Calculated properties

LiBr(100) [Fm-3m] on top of MgAs4(100) [P4_12_12], coincidence cell 2 / r²SCAN+rVV10 / ideal work of separation (W_sep): 0.220 J m-2 / shortest film–substrate distance: 2.65 Å / interface dipole Δ: -0.168 eV